Computed values

Se2Te4V3 (space group P3m1) (with the lattice vectors of Mo3Se2Te4) was studied in PBEsol+DMFT, where its largest lasting moment of a d shell in the paramagnet equals 0.762 μB, its largest instantaneous moment of a d shell equals 2.001 μB and its mass enhancement of the quasiparticles equals 1.702. Within PBEsol+DMFT, the lanthanum rhodium gallium silicide LaRhGa4Si2 (space group P4/mmm) is found to have a largest lasting moment of a d shell in the paramagnet of 0.000 μB, a largest instantaneous moment of a d shell of 1.136 μB and a mass enhancement of the quasiparticles of 1.008. intermetallic MnFe3Co3 (space group Fmm2) (under uniaxial strain of +2.4% in the [010] direction) was studied in PBEsol+DMFT, where its largest lasting moment of a d shell in the paramagnet equals 3.038 μB and its largest instantaneous moment of a d shell equals 3.348 μB. Within PBEsol+DMFT, intermetallic Fe3CoPd4 (space group P4/mmm) is found to have a largest lasting moment of a d shell in the paramagnet of 2.756 μB and a largest instantaneous moment of a d shell of 2.917 μB. intermetallic CrSn2 (space group P6222) ((0001)-plane biaxial strain: -1.5%) was studied in PBEsol+DMFT, where its largest lasting moment of a d shell in the paramagnet equals 3.034 μB and its largest instantaneous moment of a d shell equals 3.425 μB. Within PBEsol+DMFT, HfPdFeGa (space group I-4m2) is found to have a largest lasting moment of a d shell in the paramagnet of 0.978 μB, a largest instantaneous moment of a d shell of 1.891 μB and a mass enhancement of the quasiparticles of 2.439. intermetallic Au2NiSn (space group R3m) (under +3.6% shear between [1-100] and [0001]) was studied in PBEsol+DMFT, where its largest lasting moment of a d shell in the paramagnet equals 0.164 μB, its largest instantaneous moment of a d shell equals 0.973 μB and its mass enhancement of the quasiparticles equals 1.460. Within PBEsol+DMFT, the calcium manganese antimonide CaMn2Sb2 (space group P-3m1) (remark: not the ground state) is found to have a largest lasting moment of a d shell in the paramagnet of 3.578 μB and a largest instantaneous moment of a d shell of 3.717 μB. Within PBEsol+DMFT, intermetallic ZrCo5Al2 (space group R-3m) is found to have a largest lasting moment of a d shell in the paramagnet of 1.723 μB, a largest instantaneous moment of a d shell of 1.925 μB and a mass enhancement of the quasiparticles of 1.935. FeMnO8Sb2 (space group Cmmm) was studied in PBEsol+DMFT, where its largest lasting moment of a d shell in the paramagnet equals 4.733 μB and its largest instantaneous moment of a d shell equals 4.759 μB. L12 MnPt3 (space group Pm-3m) was studied in PBEsol+DMFT, where its largest lasting moment of a d shell in the paramagnet equals 3.965 μB and its largest instantaneous moment of a d shell equals 4.071 μB. intermetallic VTaMoMn (space group P42/mmc) was studied in PBEsol+DMFT, where its largest lasting moment of a d shell in the paramagnet equals 0.299 μB, its largest instantaneous moment of a d shell equals 2.014 μB and its mass enhancement of the quasiparticles equals 1.267. the barium manganese chromium oxide Ba2MnCrO6 (space group Fm-3m) (10 GPa) was studied in PBEsol+DMFT, where its largest lasting moment of a d shell in the paramagnet equals 2.777 μB and its largest instantaneous moment of a d shell equals 3.015 μB. Within PBEsol+DMFT, FeCoSi (space group P63/mmc) is found to have a largest lasting moment of a d shell in the paramagnet of 1.384 μB, a largest instantaneous moment of a d shell of 2.086 μB and a mass enhancement of the quasiparticles of 2.783. Within PBEsol+DMFT, Ba2NiCu3Si2 (space group P3m1) is found to have a largest lasting moment of a d shell in the paramagnet of 0.059 μB, a largest instantaneous moment of a d shell of 0.926 μB and a mass enhancement of the quasiparticles of 1.086. the sodium silver ruthenium chloride NaAgRuCl6 (space group P312) was studied in PBEsol+DMFT, where its largest lasting moment of a d shell in the paramagnet equals 1.740 μB and its largest instantaneous moment of a d shell equals 2.117 μB.